Computed values

P4/nmm ZrSiS(001) on P42/nmc ZrO2(001) / r²SCAN+rVV10 (remark: this method failed a lab check: work of separation) / work of separation 1.91 J/m²
MgCu2(110) on BaSnO3(110), lattice match 4 / r²SCAN+rVV10 / shortest distance across 1.88 Å / interface dipole -0.639 eV
SrS(100)/hexagonal BN(0001) / r²SCAN+rVV10 with HSE06 band edges / valence offset (film less substrate) 1.72 eV / conduction offset (film less substrate) -0.383 eV
B2 PdMg / DFT-r2SCAN / density 6.91 g/cm³ / energy above competing phases -78 meV/atom / cohesive energy 3.62 eV/atom / states at Fermi level 0.40 per eV per atom
GeS(100)/InGaZnO4(11-20) / r²SCAN+rVV10 with HSE06 band edges / valence offset (film less substrate) 2.03 eV / conduction offset (film less substrate) 0.731 eV
monolayer ZrS2 stacked on monolayer MgAl2S4 / HSE06 with r²SCAN's spin-orbit shift / calculated lower sheet's gap 3.02 eV / calculated upper sheet's gap 1.98 eV
PtGe2(110)/Na2Te(110) interface / r²SCAN+rVV10 with HSE06 band edges (remark: this method failed a lab check: a barrier's change between two metals on one substrate) / electron barrier 1.25 eV / hole barrier 1.47 eV
BaZrO3/BaSnO3 heterostructure on BaZrO3(001) / a dielectric-dependent hybrid+SOC / hole barrier from the first layer into the second 0.0910 eV / calculated first layer's gap 5.16 eV / calculated second layer's gap 2.64 eV